We ran HSE06 on r²SCAN+rVV10 geometries on antipolar orthorhombic (Pbca) ZrO2 with Sr on 6.25% of the cation sites and Mo on 6.25% of the cation sites (stress-free, one quasi-random Zr28Sr2Mo2O64 cell) (remark: not checked against measurements) and found that its energy difference from the polar Pca2_1 phase, E − E(Pca2_1) is 1.2 meV per formula unit.

We ran PBEsol ΔSCF on r²SCAN geometries on the B-Sn pair (B_Ga–Sn_Ga) in wurtzite gallium(III) nitride (charge +1, atom: N with 1 B at 1.69 Å, 2 Ga at 2.02 to 2.03 Å and 1 Sn at 2.08 Å, 1.7 Å from the defect) (remark: such values missed their lab check) and found that its N 1s binding energy shift with respect to the pristine bulk is 0.86 eV.

We ran RPBE//r²SCAN+rVV10 on the etch reaction 1/2 Al2O3(s) + 3 HCl(g) + 2 N2H4(g) → AlCl3(N2H4)2(g) + 1.5 H2O(g) of Al2O3 in its bulk form [R-3c] (remark: only r2SCAN+rVV10 has a lab check's verdict) and found that its overall reaction energy per removed atom is -1.54 eV.

We ran rev-vdW-DF2 on the reaction Ru(cymene)(chd)* → Ru(cymene)* + chd* on Ru(10-15) precovered with 11.8 H per nm² (1.69 nm² cell, chd: 1,3-cyclohexadiene, cymene: p-cymene) (remark: this method missed its lab check on clean surfaces' barriers; the barrier may be far too high, as the path may not begin at the reactant's lowest pose) and found that its apparent activation energy relative to the gas-phase reactant is -3.21 eV and its ΔΔE_TS (covered − clean, each vs. gas phase) is 1.97 eV.

When Au diffusion by exchange with a vacancy in rhodium monosilicide [#62] (replacing rhodium, paired with a rhodium vacancy, b the shortest and c the longest axis) is calculated with PBEsol on r²SCAN geometries (remark: the same calculation in r2SCAN missed its lab check; an upper bound), the activation energy of diffusion at a fixed vacancy concentration is 2.74 eV.

We ran harmonic transition-state theory on optB88-vdW//rev-vdW-DF2 on the reaction HfH(cyclo[CCHCHCHCH])Cp(NH)* → HfH(cyclo[CCHCHCHCH])(Cp)* + NH* on Hf/N-terminated HfN(100) (remark: the same calculation in rev-vdW-DF2 missed its lab check on barriers) and found that its log10 of the forward rate coefficient in s⁻¹ at 200 °C is -4.3, its log10 of the forward rate coefficient in s⁻¹ at 300 °C is -1.4, its log10 of the forward rate coefficient in s⁻¹ at 400 °C is 0.7 and its log10 of the reverse rate coefficient in s⁻¹ per surface site at 300 °C, for unit coverages of the reacting species is 12.9.

When an SnS-type monolayer of SnGeTe2 (Ge and Te above, Sn and Te below) (uniform polarization reversal at fixed lattice) is calculated with HSE06 on r²SCAN+rVV10 geometries (remark: not checked against measurements; not at this method's own saddle), the ferroelectric switching barrier is 90.92 meV per 4-atom cell.

When an O atom (bonded to 3 In and 1 Zn; 3.01 Å from the defect) at interstitial H (charge -1; as a hydroxyl; nearest metals In at 2.6 Å, In at 3.0 Å, In at 3.0 Å, In at 3.3 Å and In at 3.3 Å) in amorphous InZnO_x (In/Zn = 5/1) is calculated with DFT (r2SCAN) (remark: not checked against measurements; a learned potential made the glass; the structure isn't a minimum in HSE06; it may ionize in a larger cell; metals trap two of the electrons, and in HSE06 such forms are almost never as stable as charge +1; includes a lasting rearrangement of the glass; without the cell's charged background, about 0.2 eV higher per unit of positive charge; with the core hole its sign may differ), the O 1s XPS binding energy shift (initial-state approximation) referenced to the mean of all O sites in the defect-free film is 0.09 eV and the defect-induced initial-state shift in the O 1s binding energy of the same atom is 0.15 eV.

We ran r²SCAN on HSE06 geometries on a substitutional Cr impurity at the Zr site in baddeleyite (zirconium oxide) (charge -2, spin 2, about C1 symmetry, nucleus: Cr with 4 O at 1.98 to 2.12 Å, part of the defect and with the most spin) and found that its spin-up minus spin-down electron count in the atom's Voronoi cell is 3.661 electrons.

We ran ωB97M-V/C-PCM//B3LYP-D4 on aqueous-phase Si–H hydrolysis by H2O in the SiH(SiH3)(OH)-H cluster model of Si (associative reaction in pure water with 3 more waters included explicitly) (remark: this method missed its lab check) and found that its Gibbs free energy of the reactant complex relative to the separated reactants at 25 °C is 17.1 kJ/mol, its Gibbs free energy change for forming the intermediate adduct from the separated reactants at 25 °C is 102.9 kJ/mol, its ΔG_TS2 (Si-H breaking + H transfer, T = 25 °C, relative to the free reactants) is 107.9 kJ/mol and its Gibbs free energy change from the separated reactants to the product complex at 25 °C is -72.4 kJ/mol.

We ran r²SCAN + transition-state theory on interstitial hydrogen in amorphous indium gallium zinc oxide (In:Ga:Zn = 3:1:2) (model 2 (168 atoms/cell)) (remark: a learned potential made the glass; the activation energy is too high, to judge by measurements) and found that its diffusion activation energy of the defect (charge state +1, 100–400 °C) is 1.47 eV and its log10 of the diffusion pre-exponential factor D0 in cm²/s, charge state +1, 100 to 400 °C is -1.6.

When the gas-phase ligand exchange Ti(CH3)Cl3 + BCl3 → TiCl4 + BCl2CH3 is calculated with PBE0-D3(BJ)//ωB97X-D3(BJ) (remark: not checked against measurements), the ΔH‡(298 K) relative to separated reactants on the singlet surface is 69.2 kJ/mol.

When AsH3 adsorbate on bixbyite In2O3(111) bearing 3.4 bridging F per nm² from fluorination (non-dissociative adsorption, θ = 0.56 nm⁻²) is calculated with HSE06-D3//r²SCAN+rVV10 (remark: not checked against measurements), the binding energy to the surface (negative if bound) is -0.83 eV.

When an ordered monolayer of the alcohol C18H38O (R-OH → RO* + ½ H2, R = octadecyl) on bare Co(0001) is calculated with rev-vdW-DF2 (remark: not checked against measurements; a small difference, which magnifies errors), the reaction energy per additional molecule as coverage goes from 3.81 to 4.76 nm⁻² (negative if favourable) is -2.1 eV and the reaction energy per additional molecule as coverage goes from 4.76 to 5.44 nm⁻² (negative if favourable) is -1.1 eV.

We ran DD-PBE0 on HSE06 geometries on C on O's site next to S on O's site in monoclinic HfO2 [P21/c] (charge -1, spin 1/2, on the O site with 4 Hf at a mean 2.20 Å and the O site with 3 Hf at a mean 2.08 Å, about C1 symmetry, nucleus: Hf with 6 O at 2.09 to 2.21 Å and 1 S at 2.42 Å, 4.55 Å from the atom with the most spin) (remark: this charge is never the stable one; the isotropic part lacks core polarization) and found that its A_iso(¹⁷⁷Hf) is 72.5 MHz and its dipolar ¹⁷⁷Hf hyperfine coupling constant T (A∥ = a_iso + 2T) is 5.48 MHz.

When an In atom (with a share of the trapped electrons; neighbours O at 2.15, 2.17, 2.18, 2.22 and 2.29 Å; nearest metal In at 2.94 Å; 1.89 Å from the defect) at an O vacancy with one H 2.5 Å away (charge -1; as H on metal; the missing O was bonded to 2 In and 2 Zn; the metals nearest to the vacant site are In at 1.6 Å, In at 1.9 Å, In at 2.5 Å, Zn at 2.5 Å and Zn at 2.8 Å) in amorphous In-Ga-Zn oxide (In:Ga:Zn = 5:1:6) is calculated with DFT (r2SCAN) (remark: such values missed their lab check, which had only other elements; a learned potential made the glass; it may ionize in a larger cell; metals trap two of the electrons, and in HSE06 such forms are almost never as stable as charge +1; includes a lasting rearrangement of the glass), the ¹¹⁵In nuclear quadrupole coupling constant (C_Q) is 88 MHz and the ηQ is 0.67.

We ran r²SCAN on r²SCAN+rVV10 geometries on the reaction Sn-O + HBr → Sn-Br + H-O of one molecule with one Sn-O bond in glassy SnO2 (for cleavage of one 2.04 Å bond selected for a low transition-state energy, where the attacked Sn has 6 O neighbors and the departing O has 3 Sn neighbors, with angles of 100° and 121° to the bond at that O) (remark: the same calculation in r2SCAN+rVV10 missed its lab check on reaction energies; a learned potential made the glass; other bonds change too; the search is unsure in glasses with a metal; the molecule splits at another bond first; the attacked bond doesn't fully break) and found that its ΔE_rxn (vs. free molecule + empty glass, negative = favourable) is 0.93 eV.

When the etch step *Ga + *AsH2 + HBr(g) → *Ga-Br + AsH3(g) (HBr turning AsH2 into AsH3; once the site has reacted with 1 HBr) on GaAs(110), with one OH on each top Ga and one H on each top As (1.35 nm² cell) is calculated with ωB97M-V//r²SCAN+rVV10 (remark: not checked against measurements; other bonds change too; the surface is metastable, as it has a lower form), the E_rxn at the best site found, isolated reactants to isolated products is -0.45 eV.

We ran HSE06-D3(BJ)//r²SCAN+rVV10 on the reaction La* + 3 Cl* + 2 H2O(g) → La vacancy + LaCl(OH)2(g) + 2 HCl(g) at a top La atom (originally bonded to 8 Cl) on (10-10) LaCl3 (surface unit cell of 1.96 nm²) (remark: r2SCAN+rVV10 missed its lab check on which materials etch) and found that its overall reaction energy per removed atom is 6.38 eV.

When a substitutional Li impurity at the Al site in wurtzite aluminium nitride [#186] (charge +1, spin 3/2, about C3v symmetry, nucleus: Al with 4 N at 1.87 to 1.92 Å, 1.92 Å from the atom with the most spin, mean of 3 alike) is calculated with PBEsol on HSE06 geometries (remark: the isotropic part lacks core polarization), the isotropic component of the aluminum-27 hyperfine interaction is -6.35 MHz and the ²⁷Al anisotropic hyperfine constant b (A∥ = a + 2b) is 0.50 MHz.

We ran r²SCAN ΔSCF on r²SCAN+rVV10 geometries on a surface Ti atom (bonded to 5 O, and to S of the adsorbate; 0.8 Å below the adsorbate-free surface's top heavy atom) beside intact adsorbed MeSH on bare TiO2 anatase (101) surface (coverage = 0.86/nm2) (remark: its lab check passed, but had no case like this; its calibration, in a metal, may not carry over; less sure for a transition metal in a compound) and found that its Ti 2p3/2 BE (vs. E_vac of the adsorbate-free surface, one-point calibration to experiment) is 463.28 eV.

When a Ga atom (bonded to 5 O at 1.86 to 2.16 Å) in amorphous InGaO_x (In/Ga = 1/2) (non-defective cell, melt-quench realization 3) is calculated with r²SCAN with semicore states (remark: such values missed their lab check; a learned potential made the glass), the ⁷¹Ga quadrupole coupling constant (C_Q) is 14.3 MHz.

We ran HSE06 on r²SCAN geometries on Mo on Si's site at the Si core of the basal 30° Shockley partial in carborundum [#186] (4H polytype, Burgers vector 1/3⟨1-100⟩, line along ⟨11-20⟩, glide plane (0001), core structure: glide set, with its core atoms paired along the line, one defect per 12.3 Å of line) (remark: not checked against measurements) and found that its bulk defect level (0/-1) above Ev is 3.08 eV.

We ran hybrid DFT (HSE06) on N on Ge's site next to Sn on Ge's site in diamond-cubic Ge [Fd-3m] (at the measured lattice, charge +1, C3v symmetry, local vibrational mode: the 2nd highest of 2, 2-fold degenerate) and found that its harmonic vibrational frequency (64-site supercell, single k-point) is 425 cm⁻¹.